Computed values

crystal	case	functional	remark	result
amorphous phase of In-Ga-Zn-O with 2:2:1 cation stoichiometry	In atom (bonded to 5 O at 2.10 to 2.29 Å), pristine structure from quench run 8	r2SCAN with semicore states	such values missed their lab check, which had only other elements; a learned potential made the glass	¹¹⁵In C_Q -218 MHz
amorphous In-Ga-Zn oxide (In:Ga:Zn = 2:1:1)	In atom (bonded to 6 O; 2.72 Å from the defect) at interstitial H (charge -1; as a hydroxyl; nearest metals Ga at 2.5 Å, Ga at 2.6 Å, In at 2.7 Å, In at 2.7 Å and In at 2.8 Å)	LAK on r2SCAN geometries	such values missed their lab check, which had only other elements; a learned potential made the glass; metals trap two of the electrons, and in HSE06 such forms are almost never as stable as charge +1; includes a lasting rearrangement of the glass	¹¹⁵In C_Q 153 MHz
a-InZnO (In:Zn = 1:3)	In atom (bonded to 6 O; 3.37 Å from the defect) at interstitial H (charge -1; as H on metal; nearest metals Zn at 1.6 Å, Zn at 1.9 Å, In at 2.9 Å, Zn at 3.0 Å and Zn at 3.0 Å)	HSE06 on r2SCAN geometries	such values missed their lab check, which had only other elements; a learned potential made the glass; usually not the lowest form at this charge	¹¹⁵In C_Q 282 MHz
a-InGaO (In:Ga = 3:1)	In atom (bonded to 6 O; 3.02 Å from the defect) at interstitial H (charge -1; as H on metal; nearest metals Ga at 1.5 Å, Ga at 3.0 Å, In at 3.0 Å, Ga at 3.1 Å and Ga at 3.2 Å)	LAK on r2SCAN geometries	such values missed their lab check, which had only other elements; a learned potential made the glass; usually not the lowest form at this charge	¹¹⁵In C_Q -213 MHz
amorphous phase of In-Ga-Zn-O with 1:1:2 cation stoichiometry	In atom (bonded to 5 O at 2.09 to 2.37 Å), pristine structure from quench run 3	r²SCAN	such values missed their lab check, which had only other elements; a learned potential made the glass	¹¹⁵In C_Q -233 MHz; electric-field-gradient (EFG) asymmetry η 0.68
amorphous phase of In-Ga-Zn-O with 1:3:6 cation stoichiometry	In atom (bonded to 5 O and 1 H; to 5 O without the defect; 1.91 Å from the defect) at interstitial H (charge -1; as H on metal; nearest metals Zn at 1.7 Å, In at 1.9 Å, Zn at 2.8 Å, Zn at 2.9 Å and Zn at 3.2 Å)	LAK on r2SCAN geometries	such values missed their lab check, which had only other elements; a learned potential made the glass; usually not the lowest form at this charge	¹¹⁵In C_Q 182 MHz
non-crystalline InGaZnO₄ formed by cooling at 270 kelvin per picosecond	In atom (bonded to 6 O; 3.64 Å from the defect) at an O vacancy holding one H (charge +1; as H on metal; the missing O was bonded to 1 In and 2 Zn; nearest metals Zn at 1.8 Å, In at 2.2 Å, Zn at 2.3 Å, In at 2.8 Å and Ga at 3.1 Å)	r²SCAN	such values missed their lab check, which had only other elements; a learned potential made the glass; includes a lasting rearrangement of the glass; the sign means little, as η is near 1	¹¹⁵In C_Q -172 MHz; electric-field-gradient (EFG) asymmetry η 0.96
a-InGaO (In:Ga = 2:1)	In atom (bonded to 6 O; to 5 O without the defect; 3.30 Å from the defect) at interstitial H (charge -1; as H on metal; nearest metals In at 1.9 Å, In at 1.9 Å, In at 2.8 Å, In at 3.0 Å and In at 3.3 Å)	LAK on r2SCAN geometries	such values missed their lab check, which had only other elements; a learned potential made the glass; usually not the lowest form at this charge; includes a lasting rearrangement of the glass	¹¹⁵In C_Q -176 MHz